Calculated properties

## N3 Nb2 Zr1 in R32, V_Nb× (site 1 of 2), supercell size: 48 atoms
MS-B86bl results
density of states within about 0.4 eV of the Fermi level: 0.354 states/eV per atom

## Au8 Cu1 in I4/mmm, (001) surface plane, 5.9 Å thick layer
DFT-PBEsol results
remark: doubtful
density of states within about 0.2 eV of the Fermi level: 0.368 states/eV per atom

## Hf1 Ni8 in I4/mmm, (110) surface plane, 10.7 Å thick layer
PBEsol+DMFT results
largest lasting moment of a d shell in the paramagnet: 0.382 μB
largest instantaneous moment of a d shell: 1.024 μB
mass enhancement of the quasiparticles: 2.101

## Y4Zn3Sn in R-3m, Cd substituting for Sn, 25% Cd
AM05 results
density of states within about 0.4 eV of the Fermi level: 0.764 states/eV per atom

## CsCl-type KF, O_F, 1/16 substitution
DFT (LDA) results
computed widest gap near the Fermi level: 5.683 eV
computed gap between filled and empty levels: 0.000 eV
experiment: undoped KF (phase not stated): band gap 10.8 eV (single crystal, direct)

## W4Mn in I4/m, (100) surface, 6.9 Å film
DFT-PBEsol results
density of states within about 0.2 eV of the Fermi level: 0.904 states/eV per atom
largest spin moment on one atom: 0.000 μB
spin polarisation near the Fermi level: -14.73 %

## Al1 Ga3 N6 Sc2 in Cmmm, (010) surface plane, 6.4 Å thick layer
TM results
electron affinity: 3.61 eV

## Au1 Cd1 Cs2 O1 in P2₁/m, (010) surface plane, 4.9 Å thick layer
HSEsol results
computed smallest direct gap: 1.637 eV

## Al4 Cu3 La2 Zn1 in P-4m2, Al_La×, 30-atom simulation cell, with respect to the elemental phases
DFT-HSE06 results
remark: doubtful: it includes the strain energy of another functional's geometry
formation energy: 3.32 eV

## Y3Ge2 in P4/mbm, (100) surface, 7.5 Å film
DFT-HSE06 results
work function: 2.98 eV

## Al5 P4 Sb1 in Cm, (010) surface plane, 5.9 Å thick layer
EV93 results
ionization energy: 5.19 eV

## Ca2 Pt3 Si4 Zn1 in P-4m2, V_Si× (site 3 of 3), 40-atom simulation cell, with respect to the elemental phases
OFR2 results
remark: doubtful: it includes the strain energy of another functional's geometry
formation energy: 1.66 eV